Calculated properties

According to transition-state theory on r2SCAN+rVV10, the reaction O-[C3H7Cl2Si]* + HfCl4 → O-HfCl3* + [C3H7Cl2Si]Cl* at a full inhibitor layer of trichloro(propyl)silane (bound by Si(nPr)Cl3 + H* → SiC3H7Cl2* + HCl; 2.5 per nm²) on amorphous HfO$_{2}$ surface bearing 6.7 OH groups per nm² (1.19 nm² surface unit cell, gas-phase pressure of 10 Pa) (remark: not checked against measurements; an unconfirmed saddle; one patch of a glass that a learned potential made; with estimated vibrations) has a log10 of the pre-exponential factor for the reaction from the adsorbed state in s⁻¹ at 250 °C of 13.1.

At the transition-state theory on r2SCAN+rVV10 level, the reaction Ru(PhEt)(Et-chd) → Ru(PhEt)* + Et-chd* (Ru(PhEt)(Et-chd) = (1-ethyl-1,4-cyclohexadiene)(ethylbenzene)ruthenium) at a full inhibitor layer of acetylacetone (enol) (bound by Hacac → C5H7O2* + ½ H2; 2.7 per nm²) on clean Cu(111) (1.48 nm² surface unit cell, gas-phase pressure of 10 Pa) (remark: not checked against measurements; a spectator ligand has slipped on or left its metal; an unconfirmed saddle; the inhibitors move aside, over an unknown barrier; with estimated vibrations) shows a log10 of the pre-exponential factor for the reaction from the adsorbed state in s⁻¹ at 250 °C of 15.9 and a lg(k/s⁻¹) for the reaction starting from the adsorbed state, 250 °C of -7.4.

At the transition-state theory on r2SCAN+rVV10 level, the reaction [C2H3O2]* + Ru(EtCp)2 → EtCp* + [C2H3O2]Ru(EtCp)* (Ru(EtCp)2 = bis(ethylcyclopentadienyl)ruthenium) at a full inhibitor layer of acetic acid (bound by AcOH + OH* → C2H3O2* + H2O; 3.8 per nm²), less one molecule per cell, on disordered RuO2 layer on Ru(0001), with 3.8 OH per nm² (a model of ruthenium's native oxide) (1.57 nm² cell, gas at 10 Pa) (remark: not checked against measurements; from a constrained structure, not a true saddle; one patch of a glass that a learned potential made; the reference layer relaxed to a lower form; with estimated vibrations) shows a log10 of the pre-exponential factor for the reaction from the adsorbed state in s⁻¹ at 250 °C of 13.5 and a lg(k/s⁻¹) for the reaction starting from the adsorbed state, 250 °C of -8.3.

According to transition-state theory on r2SCAN+rVV10, the reaction Ge-H* + MoO2Cl2 → Ge-(MoO2Cl2·H)* on H/Si$_{0.5}$Ge$_{0.5}$(100)-(2×1) (two H per dimer, one on each atom) (1.22 nm² surface unit cell, gas-phase pressure of 10 Pa) (remark: this method missed its lab check on sticking probabilities; one random arrangement of the alloy; with estimated vibrations) has a log10 of the pre-exponential factor for the reaction from the adsorbed state in s⁻¹ at 250 °C of 12.2 and a lg(k/s⁻¹) for the reaction starting from the adsorbed state, 250 °C of 2.9.

According to transition-state theory on r2SCAN+rVV10, the reaction HfCl4 → HfCl3* + Cl* at a full inhibitor layer of (dimethylamino)trimethylsilane (bound by SiMe3(NMe2) → SiC5H14N* + ½ H2; 2.0 per nm²) on clean W(110) (1.48 nm² surface unit cell, gas-phase pressure of 10 Pa) (remark: not checked against measurements; from a constrained structure, not a true saddle; the inhibitors move aside, over an unknown barrier; the rate leaves out the wait in a deeper state, so may be far too fast; the top may be a constrained point on the way into the layer; with estimated vibrations) has a log10 of the pre-exponential factor for the reaction from the adsorbed state in s⁻¹ at 250 °C of 11.6.

According to transition-state theory on r2SCAN+rVV10, the reaction Ru(EtCp)* + H2 → RuH* + EtCpH on hydroxylated monoclinic ZrO2(-111), with 4.5 bridging OH per nm², carrying the product of O-H* + Ru(EtCp)(NC4H4) → O-Ru(EtCp)* + pyrrole (1.33 nm² surface unit cell, gas-phase pressure of 10 Pa) (remark: not checked against measurements; a lower path may exist; the precursor's own reaction is doubtful; the products lie above the transition state; the saddle covers only an earlier part of the step; with estimated vibrations) has a log10 of the pre-exponential factor for the reaction from the adsorbed state in s⁻¹ at 250 °C of 11.7.

At the transition-state theory on r2SCAN+rVV10 level, the reaction Si-H* + Hf(NMe2)4 → Si-NMe2* + HfH(NMe2)3 (Hf(NMe2)4 = tetrakis(dimethylamido)hafnium) on β-Si$_{3}$N$_{4}$(0001) with a mixed termination of Si-H at 6.0 nm⁻² and NH at 6.0 nm⁻² (1.50 nm² surface unit cell, gas-phase pressure of 10 Pa) (remark: this method missed its lab check on sticking probabilities; with estimated vibrations) shows a log10 of the pre-exponential factor for the reaction from the adsorbed state in s⁻¹ at 250 °C of 10.0 and a lg(k/s⁻¹) for the reaction starting from the adsorbed state, 250 °C of -2.9.

According to transition-state theory on r2SCAN+rVV10, the reaction [C6H6N]* + Mo(cht)(CO)3 → [C6H6N]Mo(cht)(CO)2* + CO (Mo(cht)(CO)3 = tricarbonyl(cycloheptatriene)molybdenum) at a full inhibitor layer of aniline (bound by aniline → C6H6N* + ½ H2; 4.5 per nm²) on clean TiN(100) surface (1.78 nm² surface unit cell, gas-phase pressure of 10 Pa) (remark: not checked against measurements; from a constrained structure, not a true saddle; with estimated vibrations) has a log10 of the pre-exponential factor for the reaction from the adsorbed state in s⁻¹ at 250 °C of 10.8 and a lg(k/s⁻¹) for the reaction starting from the adsorbed state, 250 °C of -37.2.

According to transition-state theory on r2SCAN+rVV10, the reaction Ru(tmm)(CO)3 → C7H5O3Ru* + H* (by C-H scission; Ru(tmm)(CO)3 = tricarbonyl(trimethylenemethane)ruthenium) at a full inhibitor layer of butylsilane (bound by SiH3(nBu) → SiC4H10* + H2; 6.3 per nm²), less one molecule per cell, on clean Ru(0001) (1.57 nm² surface unit cell, gas-phase pressure of 10 Pa) (remark: not checked against measurements; from a constrained structure, not a true saddle; the inhibitors move aside, over an unknown barrier; the reference layer relaxed to a lower form; with estimated vibrations) has a log10 of the pre-exponential factor for the reaction from the adsorbed state in s⁻¹ at 250 °C of 12.5 and a lg(k/s⁻¹) for the reaction starting from the adsorbed state, 250 °C of -30.9.

At the transition-state theory on r2SCAN+rVV10 level, the reaction O-[C6H11]* + Ru(EtCp)2 → O-Ru(EtCp)* + [C6H11]EtCp (Ru(EtCp)2 = bis(ethylcyclopentadienyl)ruthenium) at a full inhibitor layer of 3-hexyne (bound by hexyne + H* → C6H11*; 2.8 per nm²) on Cu native-oxide surrogate, Cu$_{2}$O(100) with 5.6 bridging OH per square nanometer (1.43 nm² surface unit cell, gas-phase pressure of 10 Pa) (remark: not checked against measurements; from a constrained structure, not a true saddle; with estimated vibrations) shows a log10 of the pre-exponential factor for the reaction from the adsorbed state in s⁻¹ at 250 °C of 14.0 and a lg(k/s⁻¹) for the reaction starting from the adsorbed state, 250 °C of -33.9.

According to transition-state theory on r2SCAN+rVV10, the reaction Si-H* + Hf(OtBu)4 → Si-OtBu* + HfH(OtBu)3 (Hf(OtBu)4 = tetrakis(tert-butoxo)hafnium) on 4H-SiC(0001) surface with each outermost Si atom capped by a single H (1.56 nm² surface unit cell, gas-phase pressure of 10 Pa) (remark: this method missed its lab check on sticking probabilities; a lower path may exist; on the hexagonally stacked one of this polytype's two terraces; with estimated vibrations) has a log10 of the pre-exponential factor for the reaction from the adsorbed state in s⁻¹ at 250 °C of 8.7 and a lg(k/s⁻¹) for the reaction starting from the adsorbed state, 250 °C of -19.7.

At the transition-state theory on r2SCAN+rVV10 level, the reaction O-[C3H9Si]* + Hf(NMe2)4 → O-Hf(NMe2)3* + [C3H9Si]NMe2 (Hf(NMe2)4 = tetrakis(dimethylamido)hafnium) at a full inhibitor layer of (dimethylamino)trimethylsilane (bound by SiMe3(NMe2) + H* → SiC3H9* + C2H7N; 2.5 per nm²) on amorphous Si$_{2}$N$_{2}$O substrate exposing 1.7 NH$_{2}$, 3.4 OH and 3.4 NH sites per square nanometer (1.18 nm² surface unit cell, gas-phase pressure of 10 Pa) (remark: not checked against measurements; an unconfirmed saddle; its edge-sharing tetrahedra may be unusually reactive; one patch of a glass that a learned potential made; the slab has a lower form; with estimated vibrations) shows a log10 of the pre-exponential factor for the reaction from the adsorbed state in s⁻¹ at 250 °C of 6.0 and a lg(k/s⁻¹) for the reaction starting from the adsorbed state, 250 °C of -19.7.

According to transition-state theory on r2SCAN+rVV10, the reaction [C6H17N2Si]* + Mo(cht)(CO)3 → [C6H17N2Si]Mo(cht)(CO)2* + CO (Mo(cht)(CO)3 = tricarbonyl(cycloheptatriene)molybdenum) at a full inhibitor layer of bis(dimethylamino)dimethylsilane (bound by SiMe2(NMe2)2 → SiC6H17N2* + ½ H2; 2.0 per nm²) on bare Mo(110) (1.54 nm² cell, gas at 10 Pa) (remark: not checked against measurements; an unconfirmed saddle; with estimated vibrations) has a log10 of the pre-exponential factor for the reaction from the adsorbed state in s⁻¹ at 250 °C of 9.7.

According to transition-state theory on r2SCAN+rVV10, the reaction [C6H5N]H* + InCp → [C6H5N]In* + CpH (InCp = (cyclopentadienyl)indium) at a full inhibitor layer of aniline (bound by aniline + OH* → C6H6N* + H2O; 4.5 per nm²) on amorphous Al$_{2}$O$_{3}$ surface bearing 7.2 OH groups per nm² (1.11 nm² surface unit cell, gas-phase pressure of 10 Pa) (remark: not checked against measurements; from a constrained structure, not a true saddle; one patch of a glass that a learned potential made; the slab has a lower form; with estimated vibrations) has a log10 of the pre-exponential factor for the reaction from the adsorbed state in s⁻¹ at 250 °C of 12.5 and a lg(k/s⁻¹) for the reaction starting from the adsorbed state, 250 °C of -22.4.

At the transition-state theory on r2SCAN+rVV10 level, the reaction Ru(EtCp)2 → Ru(EtCp)* + EtCp* (Ru(EtCp)2 = bis(ethylcyclopentadienyl)ruthenium) on bare NiAl(110) (0.92 nm² cell, gas at 10 Pa) (remark: this method missed its lab check on sticking probabilities; a lower path may exist; crowded by its periodic images; with estimated vibrations) shows a log10 of the pre-exponential factor for the reaction from the adsorbed state in s⁻¹ at 250 °C of 12.7 and a lg(k/s⁻¹) for the reaction starting from the adsorbed state, 250 °C of -5.5.

According to transition-state theory on r2SCAN+rVV10, the reaction O-H* + Hf(NMe2)4 → O-Hf(NMe2)3* + HNMe2 (Hf(NMe2)4 = tetrakis(dimethylamido)hafnium) at a full inhibitor layer of ethanol (bound by EtOH + OH* → C2H5O* + H2O; 5.7 per nm²), less one molecule per cell, on wurtzite CoO(0001) with 5.7 bridging OH per nm² (a model of cobalt's native oxide) (1.40 nm² cell, gas at 10 Pa) (remark: not checked against measurements; with estimated vibrations) has a log10 of the pre-exponential factor for the reaction from the adsorbed state in s⁻¹ at 250 °C of 9.9 and a lg(k/s⁻¹) for the reaction starting from the adsorbed state, 250 °C of -4.4.